First-principles data

Task: estimate the rSCAN result for tetragonal ordered Hg₀.₇₅Cd₀.₂₅S₀.₅Te₀.₅ [P4/mmm] (at 3 GPa).
Answer: density of states within about 0.2 eV of the Fermi level 0.423 states/eV per atom

Task: estimate the PBE result for monoclinic Ta₂VMn [P2/m] (+2% (001) biaxial strain).
Answer: density of states within about 0.2 eV of the Fermi level 1.000 states/eV per atom, mean Fermi velocity 3.645 10⁵ m/s, energy relative to the unstrained cell 10.30 meV/atom and mean in-plane stress, positive in tension 5.555 GPa

Q: What does WC give for a two-dimensional crystal of ZnAl₂Se₄ (zinc aluminum selenide) (at the lattice parameters of ZnAl₂S₄)?
A: The density of states within about 0.2 eV of the Fermi level is 0.187 states/eV per atom.

Q: What does r²SCAN+D3(BJ) give for TiPtSe4 [P2/m] (at 2 GPa) (remark: doubtful)?
A: The density of states within about 0.2 eV of the Fermi level is 0.124 states/eV per atom.